First-principles data

Q: What does revTPSS give for Pb5STe4 [I4/mmm]?
A: The calculated bandgap energy is 0.53 eV.

Task: estimate the PBE result for monoclinic Cl2 Co1 P2 Ti2 [Cm, No. 8].
Answer: calculated bandgap energy 0.00 eV